Computed values

HSE run on lead molybdenum oxide (Pb3MoO6) in C2/m, no. 12 finished: density = 8.692 g/cm³, average nearest-neighbor distance = 2.067 Å, lattice constant a = 9.932 Å, cell length b = 5.779 Å, c lattice constant = 6.374 Å, β (conventional cell) = 121.8 degrees
r²SCAN run on BeCdSeTe in R3m, no. 160 finished: density = 5.291 g/cm³, average nearest-neighbor distance = 2.472 Å, lattice constant a = 4.116 Å, c lattice constant = 21.04 Å, mean distance between the beryllium site and the 4 closest atoms = 2.444 Å
r²SCAN run on intermetallic MoCo in Pm-3m, no. 221 (remark: not the ground state) finished: density = 9.558 g/cm³, average nearest-neighbor distance = 2.595 Å, lattice constant a = 2.997 Å, mean distance between the molybdenum site and the 8 closest atoms = 2.595 Å
rev-vdW-DF2 run on hafnium platinum selenide (HfPtSe4) in P1, no. 1, Cm ordering, 67% unlike pairs finished: density = 8.171 g/cm³, average nearest-neighbor distance = 2.561 Å